Q: What does DFT (r2SCAN) give for a (1 0 0) slab of NiAuSn6 (C2/m, no. 12) (9.4 Å film)?
A: The mean nearest-neighbour distance is 2.631 Å, the film thickness (nucleus to nucleus) is 8.451 Å and the shortest interatomic distance d_min is 2.450 Å.

Q: What does DFT (r2SCAN) give for an As_Se center in Mg2CdHgSe4 (I-42m, no. 121) (1 in 16)?
A: The computed largest eigenvalue gap in the neighborhood of the Fermi level is 1.238 eV and the computed ε(lowest unoccupied) − ε(highest occupied) is 0.000 eV.

Task: estimate the DFT (PBEsol) result for In substituting for Ti in TiMo2Si2C5 (R3m) (1 in 4).
Answer: substitution energy E_sub 3.08 eV

Q: What does DFT (PBEsol) give for RhPtPd2Ga2 (Pmc21, no. 26)?
A: The computed band-gap energy is 0.00 eV.

Task: estimate the r2SCAN+SOC result for a neutral Sr vacancy in Sr2Pt4Ga3Bi (C222) (30-atom cell, from the pure elements) (remark: doubtful: it includes the strain energy of another functional's geometry).
Answer: ΔEf 3.78 eV

Task: estimate the SG4 result for Ta substituting for Zr (next to 4 S and 2 Te) in Hf2Zr2S7Te (Pm) (1 in 4).
Answer: density of electronic states g(E) within roughly 0.4 eV on either side of the Fermi level 0.264 states/eV per atom

Q: What does r2SCAN+D4+SOC give for a sheet of InTe (R-3m) (3 layers)?
A: The E_vac − E_VBM is 5.03 eV.

Q: What does DFT (r2SCAN) give for a Sc_Pt center in orthorhombic PtSi (Pnma, no. 62) (1 in 16)?
A: The substitution energy E_sub is 0.55 eV.

Q: What does DFT (PBEsol) give for a (10-10) slab of Mg2PdGa3 (P63/mmc, no. 194) (9.0 Å film)?
A: The computed band-gap energy is 0.00 eV.

Q: What does DFT (r2SCAN) give for a (0001) slab of La2Pt6Zn (P-3m1, no. 164) (6.1 Å film)?
A: The mean nearest-neighbour distance is 2.636 Å, the film thickness (nucleus to nucleus) is 3.783 Å and the shortest interatomic distance d_min is 2.531 Å.

Q: What does hybrid DFT (HSE06) give for a neutral Va_Mg center in MgCoF5 (C2/c, no. 15) (28-atom cell) (remark: not the ground state)?
A: The computed largest eigenvalue gap in the neighborhood of the Fermi level is 1.852 eV, the computed ε(lowest unoccupied) − ε(highest occupied) is 0.000 eV, the cell spin magnetic moment is 16 μ_B and the maximum local spin moment is 3.431 μ_B.

Q: What does optB86b-vdW give for a (1 0 0) slab of Sc3SnO (P4/mbm, no. 127) (12.3 Å film)?
A: The work function is 2.92 eV.